Computed values

r²SCAN gives Sr3PtTe4 [P4/nmm] a calculated density of 5.81 g/cm³, a signed distance to the hull of all other phases (positive above) of 122 meV per atom, an E_coh per atom of 4.02 eV per atom and an electronic density of states at the Fermi level N(EF) of 0.18 per eV per atom.
r²SCAN gives Ga2MoO6 [P63/mmc] an E_form of -1.9 eV per atom.
r2SCAN+rVV10 gives Bi2CrS4 [P21/m] an atomic volume of 23 Å3/atom.
r²SCAN predicts that LiBe2BO4 [I-4] has an atomic volume of 7 Å3/atom.